First-principles data

We ran GGA-PBEsol on Cr2FePd2 in Cmcm, orthorhombic (remark: doubtful: the cell and its end members may not have kept one structure) and found that its mixing enthalpy with respect to I4/mmm Cr3Pd2 and I4/mmm Fe3Pd2 is 30.68 meV/atom.